ZrTeHBr in R3m by DD-RSH-CAM+SOC -> calculated E_g 1.92 eV